Computed values

Crystal & Symmetry & System & Functional & Remark & Result \\
\hline
4H-SiC & P63mc, hexagonal & C_Si-Sc_Si complex, 4H polytype, charge -1, on the Si site with 4 C at 1.88 to 1.89 Å, atom: C with 3 Si at 1.82 to 1.83 Å and 1 Sc at 2.12 Å, 2.1 Å from the defect & r2SCAN meta-GGA & - & Bader charge of C (ground state) -2.65 e; change in the Bader charge of C (from the perfect crystal) 0.08 e \\
an O vacancy near the interface of amorphous La2O3 on amorphous SiO2 & - & 0.3 Å into the amorphous SiO2 from interface 1, total charge 0, reaction: the O vacancy + H2 → 2 H on its cations & RPBE & one path at one site in one model; the H2 is bound to the site; not checked against measurements & energy of the transition state relative to the neutral site alone and H2 in the gas 0.81 eV; energy of the final state relative to the neutral site alone and H2 in the gas 0.05 eV \\
complex of one sulfur vacancy and 2 hydrogen atoms near the interface of amorphous SiO2 on single-layer MoS2 & - & 1L-MoS2 side of interface 1, defect-interface separation 1.5 Å & HSE06+D3(BJ) & one site in one model; a nearby site is lower; a lower state of another sort isn't counted; includes a wider rearrangement of the stack; not checked against measurements & binding energy (positive if bound) relative to 2 free H atoms (charge -2 before and after) 4.81 eV \\
amorphous indium-zinc oxide (1:1 In:Zn) & - & Zn atom (neighbours O at 1.95, 1.95 and 2.08 Å; H at 1.61 Å; nearest metal Zn at 2.72 Å; 1.61 Å from the defect) at interstitial H (charge -1; as H on metal; nearest metals Zn at 1.6 Å, Zn at 1.6 Å, In at 2.9 Å, In at 2.9 Å and In at 3.2 Å) & r2SCAN meta-GGA & such values missed their lab check; a learned potential made the glass; usually not the lowest form at this charge; includes a lasting rearrangement of the glass; the sign means little, as η is near 1 & quadrupole coupling C_Q of ⁶⁷Zn 21.9 MHz; field-gradient asymmetry η 0.93 \\
shorted capacitor of wurtzite Al0.67Sc0.33N (0001) on Pt(111) and under Nb-ended NbN(111) & - & 8 cation planes thick, ordered alloy with zigzag chains of the rarer cation, fcc Pt and rock-salt NbN strained to fit the film, abrupt single-domain model, polarized toward the top interface, planes counted from the interface that the polarization points away from & r2SCAN+rVV10 & not checked against measurements; the top electrode is strained by up to 5.0% & mean cation Bader charge in cation plane 7 2.22 e; mean cation Bader charge in cation plane 8 1.69 e \\
tetragonal MgF2 & P42/mnm, tetragonal & rutile structure, shear on the (110) plane in the [001] direction, remaining stresses relaxed to zero & r2SCAN meta-GGA & on a coarse k-mesh that may miss the band edges & band gap (at r2SCAN's highest stress) 7.48 eV \\
a-In–Ga–Zn–O with cation ratio In:Ga:Zn = 5:1:6 & - & Zn atom (bonded to 4 O; 3.09 Å from the defect) at an O vacancy holding one H (charge +1; as H on metal; the missing O was bonded to 1 In and 2 Zn; nearest metals Zn at 1.9 Å, Zn at 2.0 Å, In at 2.3 Å, Zn at 2.8 Å and Zn at 3.1 Å) & r2SCAN meta-GGA & such values missed their lab check; a learned potential made the glass; includes a lasting rearrangement of the glass & quadrupole coupling C_Q of ⁶⁷Zn 21.8 MHz; field-gradient asymmetry η 0.44 \\
α-cristobalite SiO2(101) with 4.9 single silanols per nm² & - & band of the O-H stretch of weakly hydrogen-bonded OH bonded to Si (the higher in wavenumber of 2 such; 3 modes per cell) at the reacting site before the step O-H* + Hf(OiPr)4 → O-Hf(OiPr)3* + iPrOH, 1.6 nm² cell & rev-vdW-DF2 & not checked against measurements & infrared intensity (per cell, field normal to the surface) 7.8 km/mol \\
Si–Si bond scission by OH⁻ in water for the silicon model cluster Si(SiH3)F2–SiH3 & - & 2 additional explicit waters, etchant concentration 1 mol/L, associative mechanism, alternative to the lowest-energy path located & r2SCAN-D4/SMD//B3LYP-D4 & this method missed its lab check; rough, as a constrained structure stands in for a saddle & Gibbs energy barrier at 25 °C (largest rise from the reactants or any minimum reached first) 42.4 kJ/mol \\
diamond-cubic Ge & Fd-3m, cubic & Al_Ge-S_Ge complex, N↑ − N↓ equivalent to 1 μB at q = 0 and 0 μB at q = -1 & HSE06 hybrid DFT & it has rearranged away from the named sites; from an extrapolated curve; such values missed their lab check & relaxation energy (charge 0, from the geometry of charge -1) 0.64 eV \\
monoclinic HfO2 & P21/c, monoclinic & Mg_Hf-Si_Hf complex, charge -1, spin 1/2, about C1 symmetry, nucleus: Si with 5 O at 1.67 to 1.84 Å, part of the defect, 1.72 Å from the atom with the most spin & DD-PBE0 on HSE06 geometries & this charge is never the stable one & net spin on the atom (in its Voronoi cell) -0.003 electrons \\
atomic Ti adsorbed on Al-terminated γ-TiAl(110) precovered with 15.3 Al per nm² & - & 1.37 nm² cell & rev-vdW-DF2 & - & net Bader charge on the adsorbate 0.66 e; work function change on adsorption -0.11 eV; highest harmonic wavenumber of the adsorbate 163 cm-1 \\
pristine NiSi(010) in the Pnma setting with b as the smallest lattice parameter & - & surface Ni atom (bonded to 4 Si, and to Cl of the adsorbate; 0.2 Å above the adsorbate-free surface's top heavy atom) beside intact adsorbed AlMeCl2, coverage 0.89 × 10¹⁴ cm⁻² & RPBE ΔSCF on r2SCAN+rVV10 geometries & its lab check passed, but had no case like this; the thin slab distorts; the surface is metastable, as it has a lower form; its calibration, in a metal, may not carry over; at best metastable, as a reacted form is lower & core-level Ni 2p3/2 binding energy (from the Fermi level, calibrated to one measured line) 852.85 eV \\
Ga-site-doped GaAs (F-43m) with 6.9×10²⁰ Tl atoms per cm³ (3.12% of that sublattice) & - & periodically doped with neutral impurities, r2SCAN cell parameters from before doping, excluding SOC & HSE06 on r2SCAN geometries & not checked against measurements & dopant scattering potential for electrons (rms matrix element times cell volume, between states 0.96 Å⁻¹ apart and 0.42 eV from the band edge) 10 eV Å³ \\
H-passivated Si(100)-2×1 surface made up of H–Si–Si–H dimers & - & those unreacted Si-H bonds that were held in place (3 per cell) around the step Si-H* + Hf(MeCp)2Me(OMe) → Si-Hf(MeCp)2(OMe)* + CH4, 1.2 nm² supercell & finite-field PBEsol & not checked against measurements; the product may have lower forms; each bond is taken as a local mode & summed infrared intensity of their stretches (after the step, field normal to the surface) 29 km/mol \\
amorphous Ga-Zn oxide (Ga:Zn = 5:1) & - & O atom (bonded to 3 Ga; 3.04 Å from the defect) at an O vacancy (charge 0; the missing O was bonded to 2 Ga and 1 Zn; nearest metals Ga at 1.6 Å, Ga at 1.6 Å, Zn at 2.3 Å, Ga at 2.9 Å and Ga at 3.2 Å) & LAK on r2SCAN geometries & such values missed their lab check; a learned potential made the glass & quadrupole coupling C_Q of ¹⁷O 5.59 MHz \\
reaction Pt(CH3)2(cod)(g) + 45/4 O2(g) → Pt(s) + 10 CO2(g) + 13/2 H2(g) + 5/2 H2O(g) & - & cod: 1,5-cyclooctadiene & optB88-vdW//rev-vdW-DF2 & this method missed its lab check, putting depositions too far uphill & electronic reaction energy -44.81 eV; reaction free energy with each gas at 1 bar (200 °C) -49.55 eV; reaction free energy with each gas at 1 bar (300 °C) -50.34 eV; reaction free energy with each gas at 1 bar (400 °C) -51.16 eV \\
gaseous CoCp(C2Me2)(CO)⁺ & - & doublet, cation of: (2-butyne)(carbonyl)(cyclopentadienyl)cobalt & ωB97X-D3(BJ) & - & zero-point energy 4.918 eV \\
amorphous indium-zinc oxide (2:1 In:Zn) & - & O atom (bonded to 3 In; 2.58 Å from the defect) at an O vacancy holding two H (charge 0; as two H on metals; the missing O was bonded to 4 In; nearest metals In at 1.9 Å, In at 2.1 Å, In at 2.4 Å, In at 2.6 Å and In at 3.4 Å) & r2SCAN meta-GGA & such values missed their lab check; a learned potential made the glass & quadrupole coupling C_Q of ¹⁷O 4.53 MHz; field-gradient asymmetry η 0.54 \\
α-Al2O3 & R-3c & interstitial Pt, net spin 1 μB at charge -1 and 0 μB at charge -2, in a metastable form at charge -1 & r2SCAN meta-GGA & one charge is never the lowest (negative U) & mass-weighted displacement ΔQ between the charge states (-1/-2) 5.53 amu^½ Å; largest displacement of an atom between the charge states (-1/-2) 0.75 Å \\
attack of aqueous F⁻, accompanied by NH4⁺, on SiCN (modeled by the Si(CH3)(OH)2-NHSiH3 cluster) with rupture of the Si–N bond & - & associative reaction path, 1 M etchant as a preformed complex, 3 added explicit waters & LC-ωPBE-D3(BJ)/SMD//B3LYP-D4 & this method missed its lab check & Gibbs energy of the reactant complex relative to the separated reactants (25 °C) 21.4 kJ/mol; Gibbs energy of the first transition state relative to the separated reactants (Si-F forms, 25 °C) 62.9 kJ/mol; Gibbs energy of the first intermediate relative to the separated reactants (adduct, 25 °C) 47.5 kJ/mol; Gibbs energy of the second transition state relative to the separated reactants (H transfer, 25 °C) 59.9 kJ/mol; Gibbs energy of the second intermediate relative to the separated reactants (adduct, 25 °C) 36.4 kJ/mol; Gibbs energy of the third transition state relative to the separated reactants (Si-N breaks, 25 °C) 40.5 kJ/mol \\
amorphous In-Ga-Zn oxide (In:Ga:Zn = 5:1:3) & - & O atom (of a hydroxyl; neighbours Zn at 1.98 Å (which has 4 O), In at 2.23 Å (6 O); H at 0.980 Å; 0.98 Å from the defect) at interstitial H (charge -1; as a hydroxyl; nearest metals Zn at 2.4 Å, Zn at 2.5 Å, In at 2.7 Å, In at 3.0 Å and Zn at 3.1 Å) & r2SCAN ΔSCF & a learned potential made the glass; it may ionize in a larger cell; metals trap two of the electrons, and in HSE06 such forms are almost never as stable as charge +1; without the cell's charged background, about 0.2 eV higher per unit of positive charge & core-level O 1s binding-energy shift (relative to its element's mean in the defect-free film) 0.56 eV \\
breaking of the germanium–germanium bond in Ge(GeH3)2(OH)-GeH3 (a molecular model of germanium) by the HF2⁻ anion with the NH4⁺ cation in water & - & 3 additional explicit water molecules, 1 M preassociated etchant, direct pathway without adduct formation & PBE0-D3(BJ)/SMD//B3LYP-D4 & this method missed its lab check; ωB97M-V's barriers for Ge and SiGe are far above those from measured etch rates & Gibbs energy barrier at 25 °C (largest rise from the reactants or any minimum reached first) 130.2 kJ/mol; log10 of the Eyring rate per bond in s⁻¹ (25 °C, 1 mol/L of preassociated etchant) -10.0 \\
clean GaN(10-10) & - & band of the rock of CH3 bonded to N (the 3rd highest in wavenumber of 3 such; one mode per cell) at the reacting site after the step SiMe3(NMe2) → SiMe3* + NMe2*, 1.0 nm² supercell & DFT (PBEsol) & not checked against measurements; the product may have lower forms & infrared intensity (per cell, field normal to the surface) 0.0 km/mol \\